Computed values

| compound | space group | method | theoretical energy gap [eV] |
|---|---|---|---|
| As3CrSr3 | No. 64 | r2SCAN+rVV10 | 0.20 |